compound & symmetry & case & experiment & functional & remark & result \\
\hline
tetragonal Mo$_{3}$Re$_{2}$Si$_{3}$ & I4/m, no. 87 & - & - & DFT-r2SCAN & - & mass per unit volume 11.13 g cm⁻³; ΔE vs. competing phases 63 meV atom⁻¹; cohesive energy of the solid 6.03 eV/atom; DOS at the Fermi level 0.81 per eV per atom \\
trigonal Cs$_{2}$S & P$\bar{3}$m1, no. 164 & - & Cs2S (Pnma): density = 4.19 g/cm³ (direct density measurement) & HSE06+D3 & - & theoretical smallest valence-to-conduction band separation at the same k-point 3.27 eV; mass per unit volume 3.89 g cm⁻³; ΔE vs. competing phases 130 meV atom⁻¹ \\
cubic K$_{2}$BaAs$_{6}$ & Pa$\bar{3}$, no. 205 & - & - & DFT-HSE06 & - & net magnetic moment μ 0.00 μB/atom \\
rhombohedral Cr$_{4}$Ga(10$\bar{1}$4) surface & R$\bar{3}$m, no. 166 & - & - & DFT-r2SCAN & - & vacuum work function 3.72 eV \\
rhombohedral Sc$_{7}$As$_{4}$Te$_{3}$ & R$\bar{3}$m, no. 166 & spin-orbit: if heavy & - & the bands' velocities (r2SCAN, with PBEsol's spin-orbit correction) & - & plasma frequency (r2SCAN, with any SOC correction) 3.13 eV \\
rhombohedral MgBiSb$_{2}$ & R$\bar{3}$m, no. 166 & - & - & r2SCAN+rVV10 & - & volume 28.5 Å^3/atom \\
trigonal Y$_{2}$NBr$_{2}$ & P$\bar{3}$m1, no. 164 & - & - & DFT-r2SCAN & - & width of the photon-energy range with indefinite permittivity 0.91 eV; C*$_{ab}$ 14; lightness L* 44; a* 11; b* -10; smallest eigenvalue of the plasma frequency tensor 0.49 eV \\
SnTe3O8 & Ia-3 & - & - & DFT-r2SCAN & - & largest principal effective mass of holes 13.07 m₀; vertical energy spacing from the valence band edge to the next band below 0.03 eV; minimum VB1–VB2 splitting over states near the VBM 0.00 eV; abs(E$_{v}$↑ − E$_{v}$↓) 0.00 eV \\
Cs6Ta5ReOCl4F30 & P1 & (100) surface & - & r2SCAN+rVV10 & perhaps lowered by a distortion & γ$_{surf}$ 0.17 J m⁻² \\
Al2CO & I-42d & (103) surface & - & r2SCAN+rVV10 & - & γ$_{surf}$ 2.47 J m⁻² \\
tetragonal CaDyTe$_{2}$ & P4/mmm, no. 123 & - & - & DFT-r2SCAN & - & width of the photon-energy range with indefinite permittivity 0.00 eV; C*$_{ab}$ 24; lightness L* 38; a* 1; b* -24; smallest eigenvalue of the plasma frequency tensor 4.18 eV \\
PaTa2B3O12 & I41/amd & - & - & DFT-r2SCAN & - & shear modulus 116 GPa; Young's modulus E 302 GPa \\